When monoclinic CuHg$_{2}$InTe$_{4}$ (space group Cm) (+2.4% biaxial strain in the (010) plane) is calculated with r2SCAN, the maximum first-shell bond length around mercury is 2.916 Å and the out-of-plane strain ε$_{⊥}$ for the (010) orientation is -1.946 %.